Calculated properties

ZrWN<sub>2</sub> [P-6m2], (11-20) surface plane, 7.3 Å thick layer | DFT (PBE) | work function φ 2.92 eV
ruthenium metal, (0001)-oriented film, roughly 9 Å in thickness, outermost Ru sites occupied by Mo | DFT (PBE) | work function φ 4.95 eV
L12 AuCu<sub>3</sub>, (111) surface plane, 12.9 Å thick layer | DFT (r2SCAN) | work function φ 4.87 eV
MoSeTe [R3m], sheet, 4 layers | DFT (LDA) (remark: doubtful) | work function φ 5.38 eV
copper aluminium diselenide [Amm2], 2D form, 3-layer | DFT (PBE) (remark: doubtful) | work function φ 4.29 eV
PbLi2Sn [Fm-3m], (110) surface, 9.9 Å film | DFT (PBE) | work function φ 3.50 eV
HfZrH<sub>4</sub> [C2/m], (010) surface plane, 5.3 Å thick layer | DFT (PBEsol) | work function φ 2.21 eV
epsilon-tantalum mononitride [P-62m], (10-10) surface plane, 10.6 Å thick layer | PW91 | work function φ 3.47 eV; vs lab value: TaN (phase not stated): work function 4.3 eV (film, approximate, gate metal)
simple cubic germanium, (111) surface plane, 4.6 Å thick layer | DFT (PBEsol) | work function φ 3.72 eV; vs lab value: Ge (Fd-3m): work function 4.8 eV (single crystal, (111) face, 300 K, cleaved surface, photoelectric)
ZrTa4C5 [C2/m], (100) surface, 13.7 Å film | DFT (PBEsol) | work function φ 4.46 eV; vs lab value: Ta0.8Zr0.2C (alloy): work function 4.01 eV (polycrystal, 1800 K, effective work function for A = 120 A/cm2/K2, vacuum hot-pressed, thermionic emission)
beta-molybdenum disilicide, (0001) surface plane, 4.4 Å thick layer | vdW-DF-C09 | work function φ 4.22 eV; vs lab value: MoSi2 (I4/mmm): work function 4.73 eV
B19 MoPt, (001) surface plane, 9.8 Å thick layer | DFT (PBEsol) | work function φ 5.22 eV